formula	space group	method	result
tetragonal Y2O2(SO4)	I-42m	r²SCAN	effective mass of electrons 1.10 m_e
tetragonal Ta-Rh-Ga compound TaRhGa2	P4/mmm	r²SCAN	resistivity–mean free path product along the worst axis 14.2 ×10⁻¹⁶ Ω m²
rhombohedral InSiPo	R-3m	r2SCAN+rVV10 shifted to the HSE06 gap	RI (long-wavelength limit) 3.42; high-frequency dielectric constant ε∞ 11.7; refractive index at a wavelength of 589 nm 4.19; long-wavelength Δn 0.047; Δn at 589 nm 0.059; direct-transition absorption onset at α = 1 × 10⁴ cm⁻¹ 1.42 eV
Ta4GeB3	P63/mmc	r²SCAN	plasma frequency ωp 4.26 eV; RMS Fermi velocity 5.55 ×10⁵ m/s; ρλ 17.7 ×10⁻¹⁶ Ω m²; lowest plasma frequency ωp 3.78 eV; maximum Drude plasma frequency 5.08 eV; ρλ along the most favorable axis 13.9 ×10⁻¹⁶ Ω m²
monoclinic Hf-Ga-Al compound HfGa2Al6	C2/m	r²SCAN	real part of the dielectric function at 633 nm -16; imaginary part of the relative permittivity at 633 nm 50
CeIrH3	Cmcm	r²SCAN	average volume of cerium atoms by Bader partitioning 18.4 Å3; average volume of iridium atoms by Bader partitioning 20.8 Å3; average volume of hydrogen atoms by Bader partitioning 5.6 Å3
Fe2NiRh	I4/mmm	r²SCAN	ΔHf -0.1 eV per atom
tetragonal Ba-Mg-Ag compound Ba5MgAg4	P4/mmm	r²SCAN	average QTAIM charge of Ba 1.09 e; average QTAIM charge of Mg -0.80 e; average QTAIM charge of Ag -1.16 e
rhombohedral scandium selenide Sc2Se3	R-3	r²SCAN	electron effective mass in the ab plane 0.95 m_e; effective mass of electrons along the crystallographic c axis 3.5 m_e
monoclinic C6H6O2S	P2_1/c	r2SCAN+rVV10	C 2p PDOS per atom integrated over occupied states 2.5; occupied C 2p band center relative to the valence band maximum -5.49 eV; H 1s PDOS per atom integrated over occupied states 0.6; occupied H 1s band center relative to the valence band maximum -5.94 eV; O 2p PDOS per atom integrated over occupied states 4.0; occupied O 2p band center relative to the valence band maximum -5.64 eV
cubic Li-Pd-Pt compound LiPdPt6	Fm-3m	r²SCAN	atomic volume 15 Å³ per atom
K3NaPu2O6	C2/m	r²SCAN	site-projected magnetic moment of Pu 3.61 Bohr magnetons
tetragonal tantalum iron gallium boride Ta2Fe5GaB2	P4/mbm	r²SCAN	total ms (with SOC) 1.20 μB per formula unit
Hf2NbGa	P4/mmm	r²SCAN	ΔHf -0.3 eV per atom
Rb3Bi2USe6	C2/m	r2SCAN+rVV10 shifted to the HSE06 gap	refractive index n for 589 nm light polarised almost normal to the a–b plane 2.61; refractive index at 589 nm for light polarized at 12° to a 2.91; n(589 nm) at 11° from the b axis 2.94
rhombohedral Sr-Ag-Zn compound Sr2Ag5Zn12	R-3m	r²SCAN	ε2^inter(3 eV) 6.9; ε2^inter(5 eV) 4.3
orthorhombic sodium lead copper oxide NaPbCuO4	Imma	r2SCAN shifted to the HSE06 gap	RI (long-wavelength limit) 2.26; high-frequency dielectric constant ε∞ 5.09; refractive index at a wavelength of 589 nm 2.64; long-wavelength Δn 0.547; Δn at 589 nm 0.578; direct-transition absorption onset at α = 1 × 10⁴ cm⁻¹ 2.07 eV
CoV2S4	C2/m	r²SCAN	average volume of cobalt atoms by Bader partitioning 10.4 Å3; average volume of vanadium atoms by Bader partitioning 9.3 Å3; average volume of sulfur atoms by Bader partitioning 21.1 Å3
trigonal Na3Mo(PO4)2	P-3m1	r2SCAN+U	electron effective mass in the ab plane 2.0 m_e
rhombohedral lanthanum hafnium phosphide LaHfP2	R-3m	r²SCAN	total DOS at the Fermi energy calculated with SOC 0.37 per eV per atom; cohesive energy including spin-orbit coupling 5.76 eV per atom
triclinic C17H15N3	P-1	r2SCAN+rVV10	effective mass of electrons 3.90 m_e
C2H6Cl3O2Ta	P-1	r2SCAN+rVV10	average QTAIM charge of Ta 2.80 e; average QTAIM charge of H 0.08 e; average QTAIM charge of C 0.42 e; average QTAIM charge of O -1.16 e; average QTAIM charge of Cl -0.59 e
C8H20N6O4S2	P-1	r2SCAN+rVV10	energy separation between the two highest valence bands 0.01 eV
hexagonal gadolinium hydride GdH3	P6_3/mmc	r²SCAN	largest spin magnetic moment in an atom-centered sphere 6.81 Bohr magnetons